{"formula": "Co2SbAsS2", "sg": "P21", "case": "+0.8% biaxial strain in the (001) plane", "xc": "PBE", "maximum first-shell As–neighbour separation r_max [Å]": 2.428, "strain component in the direction normal to (001) [%]": -0.281}
{"formula": "rhombohedral iron oxide (Fe2O3)", "sg": "R-3c, #167", "case": "-4.5% biaxial strain in the (0001) plane, other dimensions held", "xc": "PBEsol", "magnetization M [μB/atom]": 0.4, "observed": "unstrained Fe2O3 (γ, defect spinel, Fd-3m): saturation moment per atom 0.5 μB"}